Computed values

crystal, symmetry, case, functional, remark, result
α-quartz O2Si, "P3221, trigonal", "bismuth on the silicon site, charge 0, spin 1/2, about C1 symmetry, nucleus: Bi with 4 O at 2.02 to 2.11 Å, part of the defect, 2.11 Å from the atom with the most spin", r2SCAN on HSE06 geometries, -, net spin on the atom (in its Voronoi cell) 0.223 electrons
water attack on cluster-modeled GaP (Ga(OH)2(H2O)-PH2) with Ga-P bond rupture in aqueous solution, -, "hydrolysis pathway, in pure water, 2 extra water molecules treated explicitly", LC-ωPBE-D3(BJ)/SMD//B3LYP-D4, this method missed its lab check; includes the metal's uptake of water; the metal may hold too few waters, "Gibbs energy of the intermediate relative to the separated reactants (with the bond whole and no new group other than water on the metal, 25 °C) 11.1 kJ/mol"
initially clean Rh(111) after adsorption of 1.3 F atoms per nm², -, "removal of one surface atom as Rh(g), 0.75 nm² slab cell", rev-vdW-DF2//r2SCAN+rVV10, not checked against measurements; an upper bound; its electronic state is in doubt; r2SCAN+rVV10's magnetism here may be an artefact, "removal energy (at the easiest site found, with any ligands taken from the surface) 7.05 eV"
gas-phase dissociative electron attachment e⁻ + Co(CO)2(NO)(py) → Co(CO)2(py)⁻ + NO, -, py: pyridine, ωB97M-V//ωB97X-D3(BJ), not checked against measurements; spin-contaminated; a ground state's spin is unsure, thermochemical threshold energy at 0 K 1.15 eV
clean Al0.25Ga0.75N(0001) with N adatoms, -, "reaction 2 N (adatoms) → N2(g) (desorption of a group V dimer) at two adatoms in neighbouring hollows (bare N and bare N), not counting the cost of moving one adatom there from the 2×2 pattern, 1.04 nm² cell", HSE06-D3(BJ)//r2SCAN+rVV10, not checked against measurements; one random arrangement of the alloy, reaction energy (to the separated products) 0.45 eV
Si, -, "substitutional gold atom paired with a substitutional antimony atom, charge 0, spin 1, about C3v symmetry, nucleus: Si with 4 Si at 2.36 Å, 7.69 Å from the atom with the most spin, mean of 6 alike", r2SCAN on HSE06 geometries, the ground state is unsure; the isotropic part lacks core polarization, isotropic ²⁹Si hyperfine coupling a -4.74 MHz; axial ²⁹Si hyperfine coupling b (A∥ = a + 2b) -1.03 MHz
monoclinic ZrO2, P21/c, "Co on Zr's site, charge -1, spin 2, about C1 symmetry, nucleus: O with 1 Co at 1.89 Å and 2 Zr at 2.06 to 2.16 Å, 1.89 Å from the atom with the most spin", HSE, -, net p spin on the atom (in its PAW sphere) 0.178 electrons
amorphous InZnO_x (In/Zn = 2/1), -, "O atom (of a hydroxyl; neighbours Zn at 1.96 Å (which has 4 O), In at 2.30 Å (6 O), In at 2.30 Å (5 O); H at 0.975 Å; 0.98 Å from the defect) at interstitial H (charge +1; as a hydroxyl; nearest metals In at 2.6 Å, Zn at 2.6 Å, In at 2.7 Å, In at 2.7 Å and In at 3.0 Å)", HSE06 on r2SCAN geometries, such values missed their lab check; a learned potential made the glass; includes a lasting rearrangement of the glass, quadrupole coupling C_Q of ¹⁷O -5.69 MHz; field-gradient asymmetry η 0.23
S in place of one Mo atom 4.6 Å below the Mo/Si-terminated tetragonal MoSi2(110) surface, -, S relaxes off the site, RPBE on rescaled rev-vdW-DF2 geometries, the same calculation in rev-vdW-DF2 missed its lab check on pure metals, "substitution energy (S taken from gaseous H2S minus H2, Mo returned to solid Mo) 5.29 eV"
a 3-atom Nb cluster on β-Si3N4(10-10) with 4.5 NH2 and 4.5 NH per nm², -, "lowest form found, unreacted with the surface", r2SCAN+rVV10, this method missed its lab check; may include a change of the surface itself; rests on an intact structure that is metastable against reacting with the surface; the flat form isn't level, energy to detach one atom as an isolated adatom 3.02 eV
amorphous InZnO_x (In/Zn = 5/1), -, "O atom (bonded to 2 In and 2 Zn; 2.27 Å from the defect) at an O vacancy holding two H (charge +2; as one H on metal and a hydroxyl; the missing O was bonded to 3 In; nearest metals In at 2.0 Å, In at 2.3 Å, In at 2.7 Å, Zn at 2.8 Å and In at 3.5 Å)", r²SCAN, such values missed their lab check; a learned potential made the glass, quadrupole coupling C_Q of ¹⁷O -1.25 MHz; field-gradient asymmetry η 0.67
NTa, "P-6m2, hexagonal", "iridium on the tantalum site, element-rich limits at μi = μi(pure element) or where a vacancy formation energy reaches zero, other compounds neglected", r²SCAN, not checked against measurements; may not be converged with the cell's size, "solution energy (Ta-rich, Ir from bulk Ir) 5.08 eV; solution energy (N-rich, Ir from bulk Ir) 2.43 eV"
4H-SiC(0001) with one OH on every top-layer Si atom, -, "ordered monolayer of the aminosilane C15H35NSi (O-H* + R-SiMe2(NMe2) → O-SiMe2R* + HNMe2, R = undecyl), Γ = 2.04 molecules nm⁻², 1/cell", rev-vdW-DF2, this kind of calculation missed its lab check; on the hexagonally stacked one of this polytype's two terraces, "monolayer thickness (from the uncoated surface's top atom to the molecules', not counting H) 8.4 Å"
HfO2, "Pca21, orthorhombic", "nitrogen on the oxygen site paired with interstitial hydrogen, charge -1, spin 1/2, on the O site with 3 Hf at a mean 2.10 Å, about C1 symmetry, nucleus: Hf with 7 O at 2.07 to 2.39 Å, 3.21 Å from the atom with the most spin", DD-PBE0 on HSE06 geometries, this charge is never the stable one; the electron may be partly the host's own, net spin on the atom (in its Voronoi cell) 0.223 electrons
the aqueous half-reaction [Ru(HO2)2(H2O)4]²⁺ + e⁻ ⇌ [Ru(HO2)2(H2O)4]⁺, -, "ligand, in any protonation state: peroxide", r2SCAN-D4/SMD//B3LYP-D4 with no outer waters and a literature proton hydration energy, "the same calculation in ωB97M-V/SMD missed its lab check; the method's mean absolute error on like measurements is 0.26 V; a ligand is largely a radical, so the oxidation state is only formal", standard reduction potential vs SHE 1.00 V
amorphous InGaO_x (In/Ga = 1/1), -, "Ga atom (bonded to 4 O; 2.49 Å from the defect) at interstitial H (charge -1; as a hydroxyl; nearest metals Ga at 2.3 Å, Ga at 2.5 Å, In at 2.5 Å, In at 3.2 Å and In at 3.2 Å)", r²SCAN, "not checked against measurements; a learned potential made the glass; metals trap two of the electrons, and in HSE06 such forms are almost never as stable as charge +1; includes a lasting rearrangement of the glass; without the cell's charged background, about 0.2 eV higher per unit of positive charge; with the core hole its sign may differ", initial-state Ga 1s binding-energy shift (relative to its element's mean in the defect-free film) -0.01 eV; initial-state Ga 1s binding-energy shift (relative to the same atom without the defect) 0.12 eV